* Ga5Al3As8 (R3m), R3m order with 12% unlike pairs: hybrid DFT (HSE06) calculated band gap 1.74 eV